compound, symmetry, case, functional, Ge–P interatomic distance (4 closest P neighbours) [Å], Ge–P bond-stretching stiffness for each of the 4 P atoms closest to Ge [eV/Å²]
zinc-blende InP, F-43m, "Ge on In's site, charge +1", r²SCAN, 2.39, 5.5